First-principles data

## amorphous InGaZnO₄ quenched at 3 K/ps, Zn atom (neighbours O at 1.95, 1.98, 2.04 and 2.08 Å; nearest metal Ga at 3.18 Å), defect-free, quenched sample 8
HSE06 ΔSCF on r2SCAN geometries results
remark: not checked against measurements; a learned potential made the glass
zinc 2p core-level binding energy minus its mean value in the film without defects: 0.15 eV